{"compound": "VP2S6", "space_group": "R3, No. 146", "method": "r²SCAN+rVV10", "density of electronic states g(E) within roughly 0.2 eV on either side of the Fermi level [states/eV per atom]": 0.325, "DOS spin polarization near EF [%]": 99.95, "highest spin moment of any atom [Bohr magnetons]": 1.396}
{"compound": "Ga3Ni4Mg", "space_group": "R-3m, No. 166", "method": "GGA-PBEsol", "density of electronic states g(E) within roughly 0.2 eV on either side of the Fermi level [states/eV per atom]": 0.462}
{"compound": "Nb7Ta3", "space_group": "C2/m, No. 12", "system": "+1% biaxial strain in the (010) plane", "method": "HSE", "density of electronic states g(E) within roughly 0.2 eV on either side of the Fermi level [states/eV per atom]": 1.168}
{"compound": "NiCoRu4Ta2", "space_group": "P4/mmm, No. 123", "system": "-3% uniaxial strain along [001], other dimensions held", "method": "HSE", "density of electronic states g(E) within roughly 0.2 eV on either side of the Fermi level [states/eV per atom]": 0.594}
{"compound": "PtCo3Fe", "space_group": "P21/m, No. 11", "system": "at 12 GPa", "method": "r²SCAN", "density of electronic states g(E) within roughly 0.2 eV on either side of the Fermi level [states/eV per atom]": 0.711, "highest spin moment of any atom [Bohr magnetons]": 3.015}
{"compound": "Zn3Pt2Ce", "space_group": "P6/mmm, No. 191", "system": "-1% biaxial strain in the (0001) plane", "method": "GGA-PBEsol", "remark": "doubtful", "density of electronic states g(E) within roughly 0.2 eV on either side of the Fermi level [states/eV per atom]": 1.356}
{"compound": "GaIn2Zr3", "space_group": "P4/mmm, No. 123", "system": "-2.25% uniaxial strain along [100], other dimensions held", "method": "GAM", "density of electronic states g(E) within roughly 0.2 eV on either side of the Fermi level [states/eV per atom]": 0.798, "E(ε) − E(0) [meV per atom]": 7.285, "uniaxial tensile stress (negative in compression) [GPa]": -4.454}
{"compound": "ReVTe4", "space_group": "Cm, No. 8", "system": "at 4 GPa", "method": "optB86b-vdW", "density of electronic states g(E) within roughly 0.2 eV on either side of the Fermi level [states/eV per atom]": 0.500}
{"compound": "Pt2MnSc", "space_group": "P4/mmm, No. 123", "method": "PBEsol+SOC", "density of electronic states g(E) within roughly 0.2 eV on either side of the Fermi level [states/eV per atom]": 0.431, "highest spin moment of any atom [Bohr magnetons]": 3.538, "highest atom-resolved orbital moment mL in absolute value [Bohr magnetons]": 0.038}
{"compound": "SnTi3", "space_group": "Cmcm, No. 63", "method": "LDA", "density of electronic states g(E) within roughly 0.2 eV on either side of the Fermi level [states/eV per atom]": 0.996}
{"compound": "MgAuY2", "space_group": "Fm-3m, No. 225", "system": "-2% biaxial strain in the (111) plane", "method": "LDA", "density of electronic states g(E) within roughly 0.2 eV on either side of the Fermi level [states/eV per atom]": 0.872, "mean Fermi velocity ⟨vF⟩ [10⁵ m/s]": 3.282}
{"compound": "Pd5SnPb", "space_group": "P4/mmm", "method": "vdW-DF", "density of electronic states g(E) within roughly 0.2 eV on either side of the Fermi level [states/eV per atom]": 0.267}
{"compound": "NiSrBaSbO6", "space_group": "F-43m, No. 216", "system": "+1% biaxial strain in the (001) plane", "method": "BLYP", "remark": "doubtful: the average over energy may be far from the value at the Fermi level itself, and can even change the other way", "density of electronic states g(E) within roughly 0.2 eV on either side of the Fermi level [states/eV per atom]": 0.198}
{"compound": "Zr5Se4", "space_group": "I4/m, No. 87", "method": "GGA-PBEsol", "density of electronic states g(E) within roughly 0.2 eV on either side of the Fermi level [states/eV per atom]": 0.644, "Voigt–Reuss–Hill shear modulus [GPa]": 39.69, "E_Hill [GPa]": 102.9, "c11 [GPa]": 120.1, "c12 [GPa]": 62.26, "c13 [GPa]": 60.32}
{"compound": "SnCuPd2", "space_group": "P4/mmm, No. 123", "method": "HSE", "density of electronic states g(E) within roughly 0.2 eV on either side of the Fermi level [states/eV per atom]": 0.341, "mean Fermi velocity ⟨vF⟩ [10⁵ m/s]": 7.780}
{"compound": "Ca2TiBiO6", "space_group": "R3", "system": "on the lattice of Ca2SnBiO6", "method": "LDA", "density of electronic states g(E) within roughly 0.2 eV on either side of the Fermi level [states/eV per atom]": 0.390}